Simulation summary

LiBiO2 (Cc, no. 9) | r2SCAN+rVV10 | calculated smallest direct gap: 2.67 eV
PbSnF6 (R-3, no. 148) | HSE06 | calculated smallest direct gap: 7.07 eV
trilithium borate (Li3BO3) (R3c, no. 161) | HSE06 | calculated smallest direct gap: 6.57 eV
Hg4O2BrF (C2, no. 5) | HSE06 | calculated smallest direct gap: 1.96 eV
ThZnSbN (P4/nmm, no. 129) | HSE06 | calculated smallest direct gap: 0.46 eV
half-Heusler ThRhSb | HSE06 | calculated smallest direct gap: 1.65 eV
montroydite (mercury monoxide) (Pnma, no. 62) | HSE06 | calculated smallest direct gap: 2.92 eV
Li7N2Br (R-3m, no. 166) | HSE06 | calculated smallest direct gap: 2.55 eV